First-principles data

According to derived from perturbation theory for the dielectric response (r2SCAN), PbCu2SnTe3 (space group Pnma, #62) has an average Born effective charge of Pb of 5.16 e and a largest principal refractive index of 5.03.